DFT results

Q: What does optB88-vdW give for orthorhombic YRuIr [No. 74]?
A: The mean density of states in a window of roughly ±0.2 eV centred on E_F is 0.966 states/eV per atom.

Task: estimate the r²SCAN-L result for tetragonal Hf2CoRh [No. 123].
Answer: mean density of states in a window of roughly ±0.2 eV centred on E_F 0.981 states/eV per atom and Fermi velocity averaged over the Fermi surface 3.895 10⁵ m/s

Task: estimate the rMS-RPBEl result for tetragonal UPSe [No. 129] (+2.4% [001] uniaxial strain).
Answer: mean density of states in a window of roughly ±0.2 eV centred on E_F 1.778 states/eV per atom, electron spin polarization in an energy window around E_F 84.14 % and max. atomic spin moment m_s 2.122 μB
Experimentally, unstrained UPSe (ZrSiS type, P4/nmm) has an ordered moment of 1.4 μB (for U).

Q: What does rev-vdW-DF2 give for hexagonal niobium disulfide [No. 187] (at 1 gigapascals)?
A: The mean density of states in a window of roughly ±0.2 eV centred on E_F is 0.891 states/eV per atom and the Fermi velocity averaged over the Fermi surface is 2.457 10⁵ m/s.